DFT-HSE06 gives the zirconium-silicon pair ($\mathrm{Zr_{Hf}}$–$\mathrm{Si_{Hf}}$) in monoclinic hafnium oxide (P2$_1$/c, no. 14) (charge -1, spin 1/2, about C1 symmetry, nucleus: Zr with 7 O at 2.09 to 2.22 Å, part of the defect, 3.33 Å from the atom with the most spin) (remark: the isotropic part is numerically unsure by about 3 MHz; the isotropic part lacks core polarization) a ⁹¹Zr isotropic hyperfine coupling constant of 2.73 MHz.